Calculated properties

A Cd–Mn defect pair ($\mathrm{Cd_{Ga}}$–$\mathrm{Mn_{Ga}}$) in wurtzite GaN (charge 0, spin 3/2, about Cs symmetry, nucleus: Mn with 4 N at 1.79 to 1.94 Å, part of the defect and with the most spin) was studied in r2SCAN on HSE06 geometries (remark: not checked against measurements; the sign means little, as η is near 1), where its nuclear quadrupole coupling constant of ⁵⁵Mn equals 63.8 MHz.
A substitutional Mn impurity at the Zr site ($\mathrm{Mn_{Zr}}$) in monoclinic ZrO$_{2}$ (P2$_{1}$/c) (charge +2, spin 1/2, about C1 symmetry, nucleus: Mn with 6 O at 1.84 to 2.00 Å, part of the defect and with the most spin) was studied in DD-PBE0 on HSE06 geometries (remark: not checked against measurements; the ground state is unsure; may be spin-contaminated), where its nuclear quadrupole coupling constant of ⁵⁵Mn equals 25.8 MHz.